First-principles data

gas-phase EI fragmentation pathway SiH3(OH) + e⁻ → [SiH3]⁺ + OH + 2e⁻
functional: ωB97M-V//ωB97X-D3(BJ)
remark: not checked against measurements
thermochemical reaction threshold ΔE(0 K): 13.23 eV